C3Ti2V2 (R3m, no. 160), -1% biaxial strain parallel to (0001) by PET-OMat-S (machine-learned potential) → mean atomic volume 10.5 Å^3/atom
C6HF2N3O6 (C2, no. 5) by r2SCAN+D3(BJ) (remark: doubtful) → mh* (harmonic average over directions) 3.721 m₀
C7H3IN4 (P21), at 1.5 GPa by LDA (remark: doubtful) → mh* (harmonic average over directions) 1.296 m₀
Ti9O17 (P-1), -1% biaxial strain in the (010) plane by GFN1-xTB (tight binding) → density of electronic states g(E) within roughly 0.4 eV on either side of the Fermi level 0.885 states/eV per atom, strain energy per atom 1.558 meV atom⁻¹, mean in-plane stress (negative in compression) -2.869 GPa
B4Mo3V (Cmc2_1, no. 36), ordered Cmc21 structure with 50% unlike-atom pairs by PBEsol → heat of formation -0.63 eV/atom
Co3Fe4 (I4/mmm, no. 139), under an applied pressure of 16 GPa by PBEsol → mean atomic volume 10.3 Å^3/atom
Cu6InSn (P-6m2, no. 187) by PBEsol → density of electronic states g(E) within roughly 0.2 eV on either side of the Fermi level 0.290 states/eV per atom
ReS2Se4Ti2 (P3m1, no. 156) by LDA+SOC → density of electronic states g(E) within roughly 0.2 eV on either side of the Fermi level 0.392 states/eV per atom